Calculated properties

H_i point defect near the interface of a-Al2O3 on a-InGaZnO4, 5.2 Å from interface 2 in a-Al2O3, bonded to 1 O for q = +1 and to 3 Al for q = -1 by HISS (remark: one site in one model; a metastable level in HSE06; its depth differs with its charge; the same calculation in HSE06 missed its lab check) -> (0/-1) charge transition level above the a-InGaZnO4 VBM 2.70 eV
C on O's site near the interface of amorphous SiO2 on amorphous InGaZnO4 (model 2), 2.0 Å into the a-InGaZnO4 from interface 1 by TASK (remark: one site in one model; the glass itself may hold the carrier; includes a wider rearrangement of the stack; the same calculation in HSE06 missed its lab check) -> (+1/0) charge transition level above the a-InGaZnO4 VBM 2.03 eV
V_O near the a-HfO2/a-InGaZnO4 interface, mixed Hf/Zn coordination (2 Hf, 1 Zn), 0.7 Å inside a-HfO2 from interface 2 by HSE (remark: one site in one model; one charge is only metastable; a lower structure may be missing; this method missed its lab check) -> (+2/0) charge transition level above the a-InGaZnO4 VBM 3.64 eV, conduction band minimum of amorphous InGaZnO4 minus the (+2/0) charge transition level -1.02 eV, (+2/0) charge transition level above the a-HfO2 VBM 3.13 eV, conduction band minimum of amorphous HfO2 minus the (+2/0) charge transition level 2.42 eV